a regular O atom near the interface of amorphous Al2O3 on bixbyite In2O3(001), 3.0 Å into the amorphous Al2O3 from interface 1, total charge +1, reaction: O-H → H on another O, sought towards the channel's middle by r²SCAN + harmonic transition-state theory (remark: one path at one site in one model; only H's modes are counted, with one too many at the saddle; no tunnelling; not checked against measurements) → H/D KIE for the forward step at 125 °C 2.1, H/D KIE for the forward step at 400 °C 1.5, H/D KIE for the reverse step at 125 °C 2.0, H/D KIE for the reverse step at 400 °C 1.4
ordinary Ga–O bond in the vicinity of the interface of amorphous Al2O3 on amorphous In3GaZn2O8, 0.4 Å into the amorphous Al2O3 from interface 1, total charge 0, reaction: Ga-O + H2O → Ga-OH + H-O by r²SCAN + harmonic transition-state theory (remark: one path at one site in one model; may include a change elsewhere in the stack; only H's modes are counted, with one too many at the saddle; no tunnelling; not checked against measurements) → H/D KIE for the forward step at 125 °C 2.5, H/D KIE for the forward step at 400 °C 1.6
V_O defect in the interface region of a-SiO2 on a-InGaZnO4, 0.3 Å into the amorphous SiO2 from interface 1, total charge +1, reaction: H in the O vacancy → the vacancy + H on a nearby anion by r²SCAN + harmonic transition-state theory (remark: one path at one site in one model; may include a change elsewhere in the stack; only H's modes are counted; no tunnelling; not checked against measurements) → H/D KIE for the forward step at 125 °C 2.1, H/D KIE for the forward step at 400 °C 1.7, H/D KIE for the reverse step at 125 °C 4.3, H/D KIE for the reverse step at 400 °C 2.5
regular Al-O bond near the interface of Al2O3 on cation-terminated In0.5Ga0.5As(001), 1.3 Å into the amorphous Al2O3 from interface 1, the upper cation-terminated (001) face of In0.5Ga0.5As against Al2O3, total charge 0, reaction: among the atoms of Al-O + H2, a step that breaks Ga-O, O-Al, O-Al and H-H and forms Ga-H, In-O and O-H by r²SCAN + harmonic transition-state theory (remark: one path at one site in one model; a more direct path may be much lower; the start differs between HSE06 and r2SCAN; only H's modes are counted, with one too many at the saddle; no tunnelling; not checked against measurements) → H/D KIE for the forward step at 125 °C 0.7, H/D KIE for the forward step at 400 °C 0.9
ordinary Al–O bond in the vicinity of the interface of amorphous Al2O3 on amorphous SiO2, 0.6 Å into the amorphous Al2O3 from interface 1, total charge 0, reaction: Al-O + H2 → Al-H + H-O by r²SCAN + harmonic transition-state theory (remark: one path at one site in one model; only H's modes are counted, with one too many at the saddle; no tunnelling; not checked against measurements) → H/D KIE for the forward step at 125 °C 1.2, H/D KIE for the forward step at 400 °C 1.3, H/D KIE for the reverse step at 125 °C 2.0, H/D KIE for the reverse step at 400 °C 1.4
a regular O atom near the interface of amorphous Al2O3 on amorphous InGaZnO4, 0.6 Å into the amorphous Al2O3 from interface 1, total charge +1, reaction: O-H → H on another O, sought towards the channel's middle by r²SCAN + harmonic transition-state theory (remark: one path at one site in one model; only H's modes are counted; no tunnelling; not checked against measurements) → H/D KIE for the forward step at 125 °C 3.9, H/D KIE for the forward step at 400 °C 2.4, H/D KIE for the reverse step at 125 °C 3.4, H/D KIE for the reverse step at 400 °C 2.2
a regular O atom near the interface of amorphous HfO2 on amorphous In3GaZn2O8, 2.0 Å into the amorphous HfO2 from interface 1, total charge +1, reaction: O-H → H on another O, sought towards the channel's middle by r²SCAN + harmonic transition-state theory (remark: one path at one site in one model; only H's modes are counted, with one too many at the saddle; no tunnelling; not checked against measurements) → H/D KIE for the forward step at 125 °C 1.1, H/D KIE for the forward step at 400 °C 1.0
three-coordinated Si dangling-bond site (all three neighbours O) near the interface of SiO2 on a Si(001) substrate, interface model 2, 2.6 Å into the amorphous SiO2 from interface 1, total charge 0, reaction: Si-H + H2O → Si-OH + H2 by r²SCAN + harmonic transition-state theory (remark: one path at one site in one model; only H's modes are counted; no tunnelling; not checked against measurements) → H/D KIE for the forward step at 125 °C 4.0, H/D KIE for the forward step at 400 °C 2.5
a Ge dangling bond (backed by two Ge and one Si) near the interface of SiO2 on relaxed Si0.25Ge0.75(001), 0.5 Å into the Si0.25Ge0.75 from interface 2, total charge +1, reaction: Ge-H + H in a bond of the channel → bare Ge + H2 by r²SCAN + harmonic transition-state theory (remark: one path at one site in one model; only H's modes are counted; no tunnelling; the same calculation in HSE06 missed its lab check) → H/D KIE for the forward step at 125 °C 2.6, H/D KIE for the forward step at 400 °C 1.9, H/D KIE for the reverse step at 125 °C 3.7, H/D KIE for the reverse step at 400 °C 2.6
a Si dangling bond (backed by three O) near the interface of SiO2 on Si0.75Ge0.25(110) strained to Si, 4.3 Å into the amorphous SiO2 from interface 2, total charge 0, reaction: Si• + H2O → Si-OH + H by r²SCAN + harmonic transition-state theory (remark: one path at one site in one model; an end point may not be fully relaxed; only H's modes are counted, with one too many at the saddle; no tunnelling; not checked against measurements) → H/D KIE for the forward step at 125 °C 1.0, H/D KIE for the forward step at 400 °C 1.0, H/D KIE for the reverse step at 125 °C 0.2, H/D KIE for the reverse step at 400 °C 0.4
N vacancy near the interface of Si3N4 on the polar faces of GaN, 6.0 Å into the GaN from interface 2, the N face, (000-1), of GaN against Si3N4, total charge +2, reaction: H in the N vacancy → the vacancy + H on a nearby anion by r²SCAN + harmonic transition-state theory (remark: one path at one site in one model; only H's modes are counted; no tunnelling; not checked against measurements) → H/D KIE for the forward step at 125 °C 1.1, H/D KIE for the forward step at 400 °C 1.2
O vacancy near the interface of SiO2 on the polar faces of 4H-SiC, 3.1 Å into the amorphous SiO2 from interface 1, the Si face, (0001), of 4H-SiC against SiO2, total charge 0, reaction: Si-Si + H2 → Si-H + H-Si by r²SCAN + harmonic transition-state theory (remark: one path at one site in one model; only H's modes are counted; no tunnelling; not checked against measurements) → H/D KIE for the forward step at 125 °C 2.4, H/D KIE for the forward step at 400 °C 2.1, H/D KIE for the reverse step at 125 °C 3.1, H/D KIE for the reverse step at 400 °C 2.1
oxygen vacancy (V_O) in the vicinity of the HfO2/Ge(001) interface, 0.4 Å into the amorphous HfO2 from interface 1, the upper (001) face of Ge against HfO2, total charge +1, reaction: H in the O vacancy → the vacancy + H on a nearby anion by r²SCAN + harmonic transition-state theory (remark: one path at one site in one model; may include a change elsewhere in the stack; only H's modes are counted; no tunnelling; not checked against measurements) → H/D KIE for the forward step at 125 °C 1.7, H/D KIE for the forward step at 400 °C 1.5, H/D KIE for the reverse step at 125 °C 5.1, H/D KIE for the reverse step at 400 °C 2.6
Si4O5N2 on Si(001), Si dangling bond (backed by three Si, a model of the Pb1 centre) near the interface, 1.0 Å into the Si from interface 2, total charge 0, reaction: Si• + H2 → Si-H + H by r²SCAN + harmonic transition-state theory (remark: one path at one site in one model; the released atom ends up bonded, not free; only H's modes are counted; no tunnelling; the same calculation in HSE06 missed its lab check) → H/D KIE for the forward step at 125 °C 4.6, H/D KIE for the forward step at 400 °C 2.9, H/D KIE for the reverse step at 125 °C 2.9, H/D KIE for the reverse step at 400 °C 1.9
V_O defect in the interface region of a-HfO2 on a-Al2O3, 0.9 Å into the amorphous Al2O3 from interface 1, total charge +1, reaction: H in the O vacancy → the vacancy + H on a nearby anion by r²SCAN + harmonic transition-state theory (remark: one path at one site in one model; only H's modes are counted; no tunnelling; not checked against measurements) → H/D KIE for the forward step at 125 °C 1.5, H/D KIE for the forward step at 400 °C 1.5
O vacancy near the interface of Hf0.5Zr0.5O2 on SiO2 on Si(001), 0.1 Å into the amorphous Hf0.5Zr0.5O2 from interface 2, the first interface of SiO2 with Hf0.5Zr0.5O2, total charge 0, reaction: the O vacancy + H2 → 2 H on its cations by r²SCAN + harmonic transition-state theory (remark: one path at one site in one model; only H's modes are counted; no tunnelling; not checked against measurements) → H/D KIE for the forward step at 125 °C 2.1, H/D KIE for the forward step at 400 °C 1.9, H/D KIE for the reverse step at 125 °C 1.7, H/D KIE for the reverse step at 400 °C 1.5
V_O defect in the interface region of a-Al2O3 on a-InGa3Zn2O8, 4.9 Å into the amorphous InGa3Zn2O8 from interface 1, total charge +2, reaction: H in the O vacancy + H on a nearby anion → the vacancy + H2 by r²SCAN + harmonic transition-state theory (remark: one path at one site in one model; only H's modes are counted; no tunnelling; not checked against measurements) → H/D KIE for the forward step at 125 °C 2.1, H/D KIE for the forward step at 400 °C 1.6
V_O defect in the interface region of a-HfO2 on a-In2O3, 0.6 Å into the amorphous In2O3 from interface 1, total charge +1, reaction: H in the O vacancy → the vacancy + H on a nearby anion by r²SCAN + harmonic transition-state theory (remark: one path at one site in one model; only H's modes are counted; no tunnelling; not checked against measurements) → H/D KIE for the forward step at 125 °C 2.0, H/D KIE for the forward step at 400 °C 1.6
Ge DB backed by three Ge atoms near the Ge(001)/Al2O3 interface, 0.7 Å into the Ge from interface 1, the upper (001) face of Ge against Al2O3, total charge 0, reaction: Ge-H → bare Ge + H in a nearby bond by r²SCAN + harmonic transition-state theory (remark: one path at one site in one model; the bonds that change differ from those named; may include a change elsewhere in the stack; more than one step, with one saddle converged; only H's modes are counted; no tunnelling; not checked against measurements) → H/D KIE for the forward step at 125 °C 2.2, H/D KIE for the forward step at 400 °C 1.8, H/D KIE for the reverse step at 125 °C 2.1, H/D KIE for the reverse step at 400 °C 1.7
Si0.5Ge0.5(001)/SiO2 interface with Si0.5Ge0.5 pseudomorphically strained to Si, Si dangling bond (backed by two Si and one Ge, a model of the Pb1 centre) near the interface, 1.0 Å into the Si0.5Ge0.5 from interface 1, total charge +1, reaction: Si-H + H on an anion → bare Si + H2 by r²SCAN + harmonic transition-state theory (remark: one path at one site in one model; the reactants have a lower arrangement; a lower spin state wasn't relaxed; only H's modes are counted; no tunnelling; the same calculation in HSE06 missed its lab check) → H/D KIE for the forward step at 125 °C 2.8, H/D KIE for the forward step at 400 °C 1.9
host O atom near the interface of a-HfO2 on a-InGaZnO4, 0.1 Å into the amorphous InGaZnO4 from interface 2, total charge +1, reaction: O-H → H on another O, sought towards the channel's middle by r²SCAN + harmonic transition-state theory (remark: one path at one site in one model; only H's modes are counted; no tunnelling; not checked against measurements) → H/D KIE for the forward step at 125 °C 1.3, H/D KIE for the forward step at 400 °C 1.3, H/D KIE for the reverse step at 125 °C 1.5, H/D KIE for the reverse step at 400 °C 1.5
an O vacancy near the interface of HfO2 on Si(001), 0.3 Å into the amorphous HfO2 from interface 1, the upper (001) face of Si against HfO2, total charge 0, reaction: among the atoms of the O vacancy + H2, a step that breaks Si-H, Si-H and O-Hf and forms Si-H and Si-H by r²SCAN + harmonic transition-state theory (remark: one path at one site in one model; a more direct path may be much lower; only H's modes are counted, with one too many at the saddle; no tunnelling; not checked against measurements) → H/D KIE for the forward step at 125 °C 1.7, H/D KIE for the forward step at 400 °C 1.3, H/D KIE for the reverse step at 125 °C 1.6, H/D KIE for the reverse step at 400 °C 1.3
Si2N2O on a Si(001) substrate, Si dangling bond (backed by three Si, a centre of the Pb family) near the interface, 0.8 Å into the Si from interface 1, total charge -1, reaction: Si-H + H in a bond of the channel → bare Si + H2 by r²SCAN + harmonic transition-state theory (remark: one path at one site in one model; the bonds that change differ from those named; only H's modes are counted; no tunnelling; the same calculation in HSE06 missed its lab check) → H/D KIE for the forward step at 125 °C 2.6, H/D KIE for the forward step at 400 °C 1.9, H/D KIE for the reverse step at 125 °C 3.4, H/D KIE for the reverse step at 400 °C 2.4
V_O defect in the interface region of a-HfO2 on a-InGa3Zn2O8, 1.4 Å into the amorphous InGa3Zn2O8 from interface 1, total charge +1, reaction: H in the O vacancy → the vacancy + H on a nearby anion by r²SCAN + harmonic transition-state theory (remark: one path at one site in one model; only H's modes are counted; no tunnelling; not checked against measurements) → H/D KIE for the forward step at 125 °C 2.2, H/D KIE for the forward step at 400 °C 1.8, H/D KIE for the reverse step at 125 °C 4.8, H/D KIE for the reverse step at 400 °C 2.6